Computed values

crystal  system  theory  remark  elastic tensor component C$_{44}$ [GPa]  elastic tensor component C$_{55}$ [GPa]  elastic tensor component C$_{66}$ [GPa]
o-HfO$_{2}$ (Pca2₁, polar)  single-domain (001) epitaxial film at -3% in-plane biaxial strain, 1 ∥ long axis, 3 ∥ polarization defined relative to the fluorite phase  DFT-LDA  not checked against measurements  101  118  170
polar orthorhombic (Pca21) HfO$_{2}$ with Ca on 3.12% of the cation sites and compensating vacancies on 1.56% of the O sites  (001)-oriented film, ε = -3% (biaxial), one Hf$_{31}$CaO$_{63}$ special quasirandom structure, monodomain, x1 along the long cell axis, x3 along P referenced to fluorite  r²SCAN  not checked against measurements  98  102  148